Task: estimate the r2SCAN on HSE06 geometries result for a pair made of a scandium atom occupying an aluminum lattice site and a boron atom occupying an aluminum lattice site in wurtzite AlN (charge +1, spin 1/2, about Cs symmetry, nucleus: N with 1 B at 1.48 Å, 2 Al at 1.93 Å and 1 Sc at 2.12 Å, 3.25 Å from the atom with the most spin).
Answer: ¹⁴N quadrupole coupling constant e²qQ/h 1.07 MHz and N↑ − N↓ in the atom's Voronoi cell 0.025 electrons

Q: What does r2SCAN on HSE06 geometries give for a vanadium atom occupying a boron lattice site in c-BN (charge -1, spin 3/2, about C3v symmetry, nucleus: N with 3 B at 1.50 to 1.51 Å and 1 V at 1.86 Å, 1.86 Å from the atom with the most spin, mean of 3 alike)?
A: The ¹⁴N quadrupole coupling constant e²qQ/h is -2.41 MHz and the N↑ − N↓ in the atom's Voronoi cell is 0.040 electrons.

Q: What does r2SCAN on HSE06 geometries give for a pair made of a nitrogen-site vacancy and a manganese atom occupying a gallium lattice site in α-GaN (charge +3, spin 2, about Cs symmetry, nucleus: N with 1 Mn at 1.91 Å and 3 Ga at 1.97 to 1.99 Å, 1.91 Å from the atom with the most spin)?
A: The ¹⁴N quadrupole coupling constant e²qQ/h is 0.92 MHz and the N↑ − N↓ in the atom's Voronoi cell is -0.035 electrons.